DFT results

Q: What does r²SCAN give for Ca8AgSn2 [C2/m]?
A: The ρλ along the worst axis is 52.1 ×10⁻¹⁶ Ω m².

Task: estimate the r²SCAN result for Ti3NiRh2GaAl2 [Amm2].
Answer: ρλ along the worst axis 227 ×10⁻¹⁶ Ω m²

Task: estimate the r²SCAN result for FePd2Ag [P4/mmm].
Answer: ρλ along the worst axis 13.3 ×10⁻¹⁶ Ω m² and spin polarisation of the current 50 %

Task: estimate the r²SCAN result for MgCu2In2 [Pmmn].
Answer: ρλ along the worst axis 18.8 ×10⁻¹⁶ Ω m²